First-principles data

compound & symmetry & functional & G [GPa] & modulus of elasticity [GPa] & Poisson's ratio (μ) & density [g/cc] & inverse volume compressibility [GPa] & Ranganathan–Ostoja-Starzewski anisotropy index & measured \\
\hline
ZnRh$_2$Sr & R-3m, no. 166 & DFT-r2SCAN & 31.3 & 83.0 & 0.33 & 6.72 & 74.3 & 6.3 & - \\
LiYMo2O8 & P-1 & DFT-r2SCAN & 26.8 & 68.5 & 0.28 & 4.44 & 49.0 & 1.1 & LiYMo2O8 (scheelite, I41/a): density 4.67 g/cm³ (single crystal) \\